Co(0001)/LiTaO<sub>3</sub>(11−20)
functional: r²SCAN+rVV10
remark: this method failed a lab check: a work of adhesion's change between two substrates
interface separation energy: 1.16 J/m^2
W<sub>ad</sub> (capped at 2γ_metal): 1.16 J/m^2
Young's contact angle: 123 degrees

P-62m TaN(10-10) on Pm-3m KMnF3(111)
functional: r²SCAN+rVV10
remark: this method failed a lab check: work of separation
work of separation per unit area: 1.93 J/m^2

hexagonal GaN(11-20) with a pyrochlore La<sub>2</sub>Sn<sub>2</sub>O<sub>7</sub>(100) overlayer
functional: r²SCAN+rVV10
work of separation per unit area: 1.44 J/m^2

C2/c LaNbO4(110) on P3221 SiO2(01-11)
functional: r²SCAN+rVV10
work of separation per unit area: 1.40 J/m^2
interfacial dipole: -1.96 eV

tetragonal BaTiO<sub>3</sub>(210) with a monoclinic In<sub>6</sub>S<sub>7</sub>(001) overlayer
functional: r²SCAN+rVV10
work of separation per unit area: 1.00 J/m^2
interfacial dipole: 1.56 eV

tetragonal TaP(001) with a hexagonal WC(10-10) overlayer
functional: r²SCAN+rVV10
remark: the work of separation and contact potential missed their lab checks
work of separation per unit area: 3.90 J/m^2
contact potential difference: 0.88 eV

P41212 SiO2(101) on R-3 ZnPtF6(01-12)
functional: r²SCAN+rVV10
work of separation per unit area: 1.42 J/m^2
interfacial dipole: -1.23 eV

cubic LaPb<sub>3</sub>(100) with an orthorhombic Pd<sub>7</sub>Se<sub>4</sub>(010) overlayer
functional: r²SCAN+rVV10
remark: the work of separation and contact potential missed their lab checks
work of separation per unit area: 2.05 J/m^2
contact potential difference: 1.86 eV